With MACE-MPA-0+D3(BJ) (machine-learned potential), we obtain for LiO2Cl in Cmcm, no. 63 an E_f of -0.94 eV/atom.